Simulation summary

[PBE] ordered Sn0.25Ge0.125Si0.625 (Pmm2, no. 25): calculated gap between filled and empty levels = 0.095 eV
[PBEsol] rock salt BaO (Fm-3m, no. 225), Cl replacing O, 1 in 16 (remark: doubtful: the moment doesn't fit the electron count, so bands are partly filled on this k-mesh): calculated widest gap near the Fermi level = 1.789 eV, calculated gap between filled and empty levels = 0.000 eV [experimental value: undoped BaO (cubic, Fm-3m): band gap = 3.8 eV (300 K)]